Calculated properties

We ran DFT-r2SCAN on an O atom (bonded to 2 Ga and 1 Zn; 3.41 Å from the defect) at interstitial H (charge +1; as a hydroxyl; nearest metals Zn at 2.4 Å, Ga at 2.4 Å, Zn at 2.5 Å, Zn at 2.7 Å and Ga at 2.9 Å) in amorphous gallium zinc oxide with an atomic Ga:Zn ratio of 1:2 (remark: such values missed their lab check; a learned potential made the glass) and found that its quadrupole coupling C_Q of ¹⁷O is 5.61 MHz and its field-gradient asymmetry η is 0.54.

When a substitutional antimony impurity at the gallium site (SbGa) in CuAu-I ordered In0.5Ga0.5As (space group P-4m2) (spin-polarized, total moment 0 μB at charge state +2 and 1 μB at charge state +1) is calculated with HISS + one-dimensional multiphonon theory with HSE06 coupling (remark: such values missed their lab check badly, and real capture can be far faster), the direct multiphonon capture cross-section at 300 K (electron capture at charge +2) is 5.8e-13 cm².

We ran rev-vdW-DF2 on r2SCAN+rVV10 geometries on a single Se atom on freestanding graphene with a pore formed by removing one C₆ ring and replacing the 6 edge atoms with O (remark: r2SCAN+rVV10 missed the one such barrier measured; partly strain, at r2SCAN+rVV10's lattice constant) and found that its energy relative to the free atom (at the transition state for passing through) is 0.15 eV.

We ran HSE06-D3(BJ)//r2SCAN+rVV10 with a ωB97M-V cluster correction on the etch step (*O)3Si(NH2) + HF(g) → (*O)2SiF(NH2) + *OH (HF breaking the Si-O back bond) on α-cristobalite SiO2(101) with 4.9 NH2 per nm² (periodic slab with a lateral area of 1.63 nm²) (remark: not checked against measurements; the surface is metastable, as it has a lower form) and found that its adsorption energy before reaction (negative if bound) is -0.66 eV and its reaction energy (from the separated reactants to the product) is 0.25 eV.

When the second intermediate minimum along the reaction coordinate for Si–N scission by HF in the water-solvated silicon nitride model cluster Si(NH2)2(OH)-NHSiH3 (2 further explicit waters, etchant at 1 mol/L, associative path; at this point: adduct) is calculated with B3LYP-D4/C-PCM, the Si-N distance (bond to the leaving group) is 1.731 Å.

When the recoil ejection of Cl from the surface of amorphous HfO2 surface with 6.7 nm⁻² OH, modified by OH→Cl replacement at 5.0 nm⁻² (Cl atom 2.01 Å below the topmost atom, with 3 Cl-Hf bonds to the surface, 7.69 eV recoil along the outward surface normal, 1.19 nm² cell, 0 K, single trajectory) is calculated with r2SCAN molecular dynamics (remark: the fragment may still share charge with the slab where its flight was stopped; a learned potential made the glass), the greatest force pulling the Cl back is 2.50 eV/Å, the rise of the Cl at the greatest force is 0.97 Å, the angle of its flight from the normal (as the Cl comes clear) is 2 degrees, the kinetic energy of its lateral motion (as the Cl comes clear) is 0.00 eV, the kinetic energy of the slab (as the Cl comes clear) is 0.60 eV and the largest displacement in the slab (as the Cl comes clear) is 1.80 Å.

We ran DFT-r2SCAN on the (110) surface of SrO (space group Fm-3m) (16.4 Å slab, with a stepped cut in a cell of 5.16 × 7.30 Å, for the outermost Sr atom) and found that its Bader charge is 1.54 e and its shortest Sr-O distance is 2.407 Å.

When SiBr3N(CH3)2 bound to the Si-terminated (210) face of HfSi (unit cell with b < c < a) is calculated with detailed balance with unit sticking on rev-vdW-DF2 (remark: this method missed its lab check on binding energies), the log10 of the desorption rate constant in s⁻¹ (200 °C) is 6.6, the log10 of the desorption rate constant in s⁻¹ (300 °C) is 8.5 and the log10 of the desorption rate constant in s⁻¹ (400 °C) is 9.8.

We ran HSE06 ΔSCF on r2SCAN+rVV10 geometries on a Si atom (in a molecule with no bond to the surface; bonded to N and 3 C) of intact adsorbed SiMe3(NMe2) on hydroxyl-covered (0001) face of alpha-Al2O3 bearing 15.3 bridged OH groups per square nanometre (surface coverage 0.73 nm⁻²) (remark: its lab check passed, but had no case like this) and found that its core-level Si 2p3/2 binding energy (from the vacuum level of the adsorbate-free surface, calibrated to one measured line) is 105.29 eV.

When phosphorus at an interstitial site (P(i)) in W (space group Pm-3n) (ground-state configuration, P adjacent to 5 W, P2 gas as the P reservoir) is calculated with RPBE on rescaled r2SCAN geometries (remark: not checked against measurements), the solution energy (without zero-point energy) is 3.03 eV and the solution energy (with zero-point energy from r2SCAN) is 3.10 eV.

We ran r2SCAN with semicore states on an In atom (bonded to 5 O at 2.03 to 2.49 Å) in amorphous indium gallium oxide with an atomic In:Ga ratio of 1:1 (pristine, quenched model 7) (remark: such values missed their lab check, which had only other elements; a learned potential made the glass) and found that its quadrupole coupling C_Q of ¹¹⁵In is 288 MHz.

We ran r2SCAN molecular dynamics on the recoil ejection of Si from the surface of bare NiSi(010), in the setting Pnma, whose b is the shortest axis (kick 25° from the outward normal at a random open azimuth to the Si atom, which has 4 Si-Ni and 1 Si-Si bonds to the surface and lies 0.01 Å below the highest atom, 1.13 nm² cell at 0 K, one trajectory after a recoil of 9.137 eV) and found that its kinetic energy of the Si along the normal (at 71.06 fs) is 1.15 eV, its kinetic energy of the Si along the normal (at 90.51 fs) is 0.77 eV and its kinetic energy of the Si along the normal (at 113 fs) is 0.59 eV.